DFT results

With revTPSS, we obtain for InAl₅N₆ (Cm, #8) (+2.4% equibiaxial strain in (100)) an electron effective mass of 0.25 m_e.

Calculations on AgGaSSe (Pc) (P1 order with 50% unlike pairs) with AM05 yield an electron effective mass of 0.08 m_e.

Calculations on Sc₃InN₄ (R-3m, #166) (+1.6% equibiaxial strain in (0001)) with PBE yield an electron effective mass of 0.45 m_e.

With PBEsol, we obtain for a nanosheet of InGaS₂ an electron effective mass of 0.21 m_e.